clean TiN(100), surface Ti atom (bonded to 5 N, and to Cl and W of the adsorbate; level with the adsorbate-free surface's top heavy atom) beside reacted WCl6 (split into Cl4W (on N and Ti) and 2 × Cl (on Ti)), surface coverage 0.86 nm⁻² by RPBE ΔSCF on r2SCAN+rVV10 geometries (remark: its lab check passed, but had no case like this; its calibration, in a metal, may not carry over; other products may be lower) => core-level Ti 2p3/2 binding energy (from the Fermi level, calibrated to one measured line) 454.81 eV
TiN(111)/o-Hf₀.₅Zr₀.₅O₂/TiN(111) heterostructure with extra O at an areal density of 5.6 nm⁻², Ti atom (bonded to 4 N at 2.08 to 2.12 Å and 2 O at 2.17 to 2.41 Å; bonded to the added N; in the electrode's outer plane that the polarization points away from) at N on O's site (1.3 Å outside the electrode's outer plane that the polarization points away from) in a stack by r2SCAN ΔSCF (remark: atoms' shifts narrowly missed their lab check; one small model of the interface; the oxide has a head-to-head domain wall) => core-level Ti 2p3/2 binding energy (from the Fermi level, calibrated to one measured line) 455.03 eV, core-level Ti 2p binding-energy shift (relative to the mean line inside the electrode without the defect) -0.12 eV